DFT results

Crystal  Space group  Case  Functional  Result
rhombohedral InYSe₃  No. 160  -  optB86b-vdW  interlayer slip barrier per unit area 2.95 meV/Å^2
triclinic WIn₃Bi₁₂O₂₈(101)  No. 1  -  r2SCAN  E_surf 0.55 J/m^2
Gd2TiO5  Pnma  -  r2SCAN  D_calc 6.60 g/cm3; E_hull (compound itself excluded from the hull) -33 meV/atom; cohesion energy 7.03 eV/atom
Lu2Cu2In  P4/mbm  (201) surface  the study of adsorption in BEEF-vdW (on RPBE's structures)  BEEF-vdW uncertainty in the adsorption energy of OH 0.27 eV; BEEF-vdW ensemble uncertainty in the Cl adsorption energy 0.18 eV; Bayesian error estimate (BEEF-vdW) for the difference in chlorine and OH adsorption energies 0.12 eV
trigonal La₂BaTe₃  No. 164  -  r2SCAN+rVV10  crystal elongation from the Wulff construction 1.01; flatness of the Wulff construction 1; mean specific surface energy of the Wulff polyhedron 0.52 J/m^2; formation energy at a particle size of 5 nm -1.741 eV/atom
trigonal V₂Tl₂Rb₂O₇  No. 164  -  r2SCAN+U  cell volume per atom 18.8 Å³/atom
tetragonal InSc₃S₆  No. 141  -  HSE06  cell volume per atom 23.0 Å³/atom
rhombohedral ZnC₂Se₂O₆F₆  No. 148  -  HSE06+D3  cell volume per atom 14.3 Å³/atom
tetrarooseveltite (bismuth(III) arsenate)  -  -  an optimally tuned hybrid with spin-orbit coupling  calculated E_g 4.33 eV
monoclinic CdMg₂Te₃  No. 9  -  DD-RSH-CAM with spin-orbit coupling  calculated E_g 3.01 eV
Zr2Se  P63/mmc  (10-12) surface  r2SCAN  workfunction 3.57 eV
chalcopyrite zinc tin arsenide  -  -  r2SCAN+rVV10  crystal elongation from the Wulff construction 1.06; flatness of the Wulff construction 1; proportion of the equilibrium particle surface occupied by the dominant facet type 34 %; mean specific surface energy of the Wulff polyhedron 0.84 J/m^2; formation energy at a particle size of 5 nm -0.087 eV/atom; equilibrium morphology sphericity 0.97
monoclinic Ni₅Co₅Fe₂  No. 12  -  r2SCAN  D_calc 8.92 g/cm3; E_hull (compound itself excluded from the hull) 55 meV/atom; cohesion energy 4.72 eV/atom; N(E_F) 0.65 per eV per atom
triclinic La₂B₄O₉  No. 2  -  HSE06  calculated E_g 6.91 eV
MnZnSb  P21/m  -  r2SCAN  maximum on-site magnetic moment 3.66 Bohr magnetons; magnetization 0.00 T; magnitude of the spin polarization at the Fermi level 0.00 %; energy of the lowest non-ferromagnetic order relative to the ferromagnetic state -20 meV per magnetic atom
ScMoB4  P6/mmm  -  r2SCAN  net magnetic moment μ 0.00 Bohr magnetons per atom